Simulation summary

compound	symmetry	functional	remark	mixing energy relative to Ba2Pt4GeSb3 and Sr2Pt4GeSb3 in the P-4m2 structure [meV per atom]
Pt8Sr3BaGe2Sb6	Fmm2	r2SCAN	doubtful: the cell and its end members may not have kept one structure	0.422